DFT results

We ran LDA on CaIn in Pm-3m and found that its bulk modulus K is 43 GPa.

We ran evGW0@r2SCAN on Cd4BeS5 in R3m and found that its calculated direct band gap is 2.487 eV.

We ran rVV10 on C6H6Se6 in P21/c and found that its cell volume per atom is 15 A^3/atom.

We ran PBEsol on Cd2GeSiN4 in I-42m ((001) in-plane biaxial strain of +3%) and found that its effective mass of electrons is 0.11 m_0.

We ran PET-OMAD-S (machine-learned potential) on Sr4Mg4Ga3Sn in Pm and found that its cell volume per atom is 27 A^3/atom.

When Ba3Ce4O9 in R3 is calculated with MACE-MPA-0 (machine-learned potential), the cell volume per atom is 19 A^3/atom.

We ran SevenNet-l3i5 (machine-learned potential) on LaScAl2O6 in R32 and found that its ΔHf is -3.2 eV atom⁻¹.

We ran r2SCAN on Ba4SbO6 in R-3c and found that its DOS within ~0.4 eV of EF is 0.222 states/eV per atom.